{"compound": "Cd2YBiO4Br2", "space_group": "No. 6", "method": "revPBE", "theoretical VBM–CBM gap [eV]": 2.79}
{"compound": "LuTaS2Se2", "space_group": "No. 6", "system": "two-dimensional crystal, N = 2 layers", "method": "PBE+D3(BJ)", "theoretical VBM–CBM gap [eV]": 0.00}
{"compound": "GaAl3As3Sb", "space_group": "No. 8", "system": "(010) surface, 6.1 Å thick", "method": "PBE0@PBE", "remark": "doubtful: the step to a band edge, which was taken from another method's bands, may not hold here", "theoretical VBM–CBM gap [eV]": 1.33}
{"compound": "MgO", "space_group": "F-43m", "system": "(110) surface, 6.5 Å film", "measured": "bulk MgO (magnesia, Fm-3m): band gap 7.8 eV", "method": "HSE06+D3(BJ)", "theoretical VBM–CBM gap [eV]": 4.39}